Simulation summary

Calculations on Cu7In (space group Fm-3m) with r²SCAN yield a bulk modulus K of 142 GPa.

With MACE-MPA-0 (machine-learned potential), we obtain for La2Co3Ga (space group R-3m) a bulk modulus K of 93 GPa.

With GFN1-xTB (tight binding), we obtain for ZrTi2SnS8 (space group C2/m) a bulk modulus K of 35 GPa.

Calculations on Fe5Ni6Ge (space group C2/m) with MACE-MPA-0 (machine-learned potential) yield a bulk modulus K of 176 GPa.

Calculations on In5Ga2ScN8 (space group P3m1) with MACE-MPA-0 (machine-learned potential) yield a bulk modulus K of 120 GPa.

Calculations on CoMo11 (space group Immm) with MACE-MPA-0 (machine-learned potential) yield a bulk modulus K of 280 GPa.

Calculations on Rh4NiCu (space group P3m1) with PET-OMat-S (machine-learned potential) yield a bulk modulus K of 209 GPa.

With EAM (force field), we obtain for TiNi5 (space group F-43m) a bulk modulus K of 134 GPa.

Calculations on Na2LiNiH6 (space group Fm-3m) with PET-OMat-S (machine-learned potential) yield a bulk modulus K of 41 GPa.

Calculations on Au7Ni2In2 (space group Immm) with MACE-MPA-0 (machine-learned potential) yield a bulk modulus K of 112 GPa.

With PET-OMat-S (machine-learned potential), we obtain for Ti4AlN4 (space group I4/m) a bulk modulus K of 213 GPa.

With SevenNet-l3i5 (machine-learned potential), we obtain for Hf4Ir3Au (space group Pm) a bulk modulus K of 135 GPa.

With HSE, we obtain for Gd2Ag2In (space group P4/mbm) a bulk modulus K of 66 GPa.

With EAM (force field), we obtain for Ti2Ta5 (space group I4/mmm) a bulk modulus K of 158 GPa.

With r²SCAN, we obtain for HfSb (space group P2_13) a bulk modulus K of 118 GPa.

With MACE-MPA-0 (machine-learned potential), we obtain for MgCoAl4O8 (space group F-43m) a bulk modulus K of 187 GPa.